First-principles data

crystal	functional	remark	result
Fm-3m Pd(111) on Pmn21 WTe2(001)	r2SCAN+rVV10	-	work of separation W$_{sep}$ 1.61 J/m²; minimum distance across the interface d$_{min}$ 2.59 Å; ΔΦ (Pd relative to WTe$_{2}$) 0.726 eV
Ag$_{2}$BaS$_{2}$ (10$\bar{1}$1) (P$\bar{3}$m1)/HfO$_{2}$ (10$\bar{1}$) (P2$_{1}$/c) stack	r2SCAN+rVV10	-	work of separation W$_{sep}$ 0.874 J/m²; minimum distance across the interface d$_{min}$ 2.46 Å; interface dipole barrier -0.776 eV
GaP (110) (F$\bar{4}$3m)/SiSe$_{2}$ (110) (Ibam) stack	r2SCAN+rVV10	-	work of separation W$_{sep}$ 0.266 J/m²; minimum distance across the interface d$_{min}$ 2.88 Å; interface dipole barrier 0.511 eV
V$_{2}$AlC (10$\bar{1}$0) (P6$_{3}$/mmc)/CaGa$_{2}$As$_{2}$ (11$\bar{2}$0) (R$\bar{3}$m) stack	r2SCAN+rVV10	this method failed a lab check: work of separation	work of separation W$_{sep}$ 1.30 J/m²
TiN (100) (Fm$\bar{3}$m)/PrN (100) (Fm$\bar{3}$m) stack	r2SCAN+rVV10	this method failed a lab check: work of separation	work of separation W$_{sep}$ 1.06 J/m²
MgBr$_{2}$ (0001) (P$\bar{3}$m1)/TiO$_{2}$ (110) (P4$_{2}$/mnm) stack	r2SCAN+rVV10	-	work of separation W$_{sep}$ 0.226 J/m²; minimum distance across the interface d$_{min}$ 3.09 Å; interface dipole barrier -0.0242 eV
Cu$_{3}$Au (111) (Pm$\bar{3}$m)/Ti$_{5}$Al$_{2}$C$_{3}$ (0001) (R$\bar{3}$m) stack	r2SCAN+rVV10	-	work of separation W$_{sep}$ 4.07 J/m²; minimum distance across the interface d$_{min}$ 2.55 Å; ΔΦ (Cu$_{3}$Au relative to Ti$_{5}$Al$_{2}$C$_{3}$) 0.156 eV
Mo (110) (Im$\bar{3}$m)/TmMg (100) (Pm$\bar{3}$m) stack	r2SCAN+rVV10	-	work of separation W$_{sep}$ 3.32 J/m²; minimum distance across the interface d$_{min}$ 2.84 Å; ΔΦ (Mo relative to TmMg) 1.58 eV